TiMoS3Se (space group P3m1) by GFN1-xTB (tight binding) (remark: doubtful: it relaxed to a cell whose proportions differ from the given one's by over 8%) → lowest zone-center optical phonon frequency (negative if imaginary) 15.53 cm⁻¹